DFT results

gaseous FeBr2(CO)4⁺, doublet, cation of: dibromotetracarbonyliron
functional: ωB97X-D3(BJ)
center-to-ligand Fe-Br separation: 2.405 Å
shortest center-to-ligand Fe-C distance: 1.862 Å
max. central atom-ligand distance d(Fe-C): 1.905 Å
Br–Fe–Br valence angle: 70 degrees
narrowest Br–Fe–C angle: 87 degrees
max. bond angle Br-Fe-C: 167 degrees

CuAu-I ordered InGaAs2 (P-4m2), As on In's site, net spin 0 μB at charge +2 and 1 μB at charge +1
functional: HISS
remark: such values missed their lab check
free-to-bound emission linewidth at 0 K (hole capture in charge state +1): 0.14 eV

AlB2-type MgB2 (P6/mmm)
functional: RPBE
remark: not checked against measurements
electron-phonon coupling strength λ: 0.643
transport e-ph coupling strength in the a direction, λtr,a: 0.585
c-axis transport electron–phonon coupling constant: 0.413
Allen-Dynes logarithmic average phonon frequency: 59.2 meV
measured: electron–phonon coupling constant = 0.9 (by McMillan's formula, from measured Tc and average phonon energy, mu* = 0.1 assumed)

amorphous SiBCN (hydrogen content 8 at.%, cell composition Si₂₈B₂₄N₅₄C₈H₁₀), one Kr atom, most stable site in a single supercell, center 2.99 Å from the nearest unperturbed host atom, shortest guest–host distance d(Kr–H) = 2.99 Å, static
functional: r2SCAN+rVV10
remark: the glass is a bond-switching model
Kr Bader charge: 0.00 e
maximum atomic displacement of the glass: 0.07 Å
strain energy of the glass network: 0.01 eV

gas-phase reaction LaEt3 → LaHEt2 + C2H4
functional: CCSD(T)//PBE0-D3(BJ)
remark: not checked against measurements
ΔrH(298 K): 116.0 kJ/mol

amorphous SiO2 with 4.1 OH per nm², bis(ethylcyclopentadienyl)ruthenium adsorbed on a full inhibitor layer of 1,2,4-triazole (bound by triazole + OH* → C2H2N3* + H2O; 3.4 per nm²), 1.45 nm² cell, gas at 10 Pa
functional: transition-state theory on r2SCAN+rVV10
remark: not checked against measurements; one patch of a glass that a learned potential made; the slab has a lower form; with estimated vibrations
log10 of the fractional coverage of physisorbed or chemisorbed intact molecules in equilibrium with the gas at 250 °C, not counting reactions: -7.6

vapor-phase conversion of PtCl₂(CO) into PtHCl₂I(CO) via HI oxidative addition
functional: r2SCAN-D4//ωB97X-D3(BJ)
remark: the same calculation in ωB97M-V missed its lab check on transition metals' reaction enthalpies; a species has a lower, rearranged form
reaction enthalpy ΔHr (298 K): -45.2 kJ/mol

monoclinic zirconium oxide, Al-N pair (Al_Zr–N_O), charge +2, on the O site with 3 Zr at 2.05 to 2.16 Å, atom: Zr with 6 O at 2.03 to 2.25 Å and 1 N at 2.45 Å, 2.2 Å from the defect
functional: PBEsol ΔSCF on r2SCAN geometries
remark: such values missed their lab check, which had only other elements
ΔEB(Zr 3d) relative to the perfect crystal: 0.25 eV